First-principles data

With Boltzmann equation in r2SCAN, with O's mass set to 71, we obtain for GaGeO3 in P-31m (temperature: 600, mass of: O, mass: 71.0) a relative coherence contribution to the lattice thermal conductivity at 600 K (BTE, r2SCAN, one element's mass changed) of 6.00 %, a four-phonon contribution to the total scattering rate of heat-carrying phonons at 600 K with one element's mass modified (BTE, r2SCAN) of 7.0 %, a mean free path above which phonons carry half of the heat at 600 K (Boltzmann transport equation, r²SCAN, altered mass for one element) of 31.5 nm, a lattice thermal conductivity along the a axis at 600 K from the Boltzmann transport equation in r2SCAN with the atomic mass of one element changed of 8.82 W m-1 K-1, a b-axis lattice thermal conductivity at 600 K (BTE, r2SCAN) with the atomic mass of one element changed of 8.82 W m-1 K-1 and a κ_ph ∥ c (600 K, phonon BTE, DFT-r2SCAN, modified mass for one element) of 5.48 W m-1 K-1.